Compound & Symmetry & System & Method & Highest filled 4f level in r2SCAN+U [eV] & Bottom of the unoccupied 4f states (r2SCAN+U) [eV] \\
\hline
Eu2AsI & R-3m & U: 5, valence: 2 & r2SCAN+U, with Eu²⁺ and U = 5 eV & -1.0 & 9.5 \\